Computed values

We ran PBEsol on Mn₁₆SiGe [No. 12] and found that its heat of formation is -0.10 eV per atom.

We ran PBEsol on RhNi₆Cu intermetallic [No. 123] and found that its heat of formation is 0.03 eV per atom.

When Sc3PtCu2 [P4/mmm] is calculated with PBEsol, the heat of formation is -0.59 eV per atom.

When Cd3BN3 [P4/mmm] is calculated with RPA@r2SCAN (remark: doubtful: it includes the strain energy of another functional's geometry), the heat of formation is 0.13 eV per atom.

When Au₂InSn intermetallic [No. 59] (P21/m starting geometry) is calculated with r2SCAN, the heat of formation is -0.22 eV per atom.

We ran rev-vdW-DF2 on GaAlZnPtSc₄ [No. 160] (remark: doubtful: it includes the strain energy of another functional's geometry) and found that its heat of formation is -0.69 eV per atom.

When lead zinc selenide (PbZn₃Se₄) [No. 160] is calculated with PET-OMAD-S (machine-learned potential), the heat of formation is -0.54 eV per atom.

When Mg2CdZnTe4 [Pm] is calculated with PBEsol, the heat of formation is -0.59 eV per atom.

When Cr₃Au₇ intermetallic [No. 12] is calculated with MACE-MPA-0 (machine-learned potential) (remark: not the ground state), the heat of formation is 0.11 eV per atom.

When Co₈Pt₃ intermetallic [No. 12] is calculated with r2SCAN (remark: doubtful: it includes the strain energy of another functional's geometry), the heat of formation is -0.08 eV per atom.

When Hg₃Zn₄Se₃Te₄ [No. 160] is calculated with SG4, the heat of formation is -0.28 eV per atom.

When Cs3ScBr6 [Fm-3m] is calculated with LDA (remark: doubtful: it includes the strain energy of another functional's geometry), the heat of formation is -2.02 eV per atom.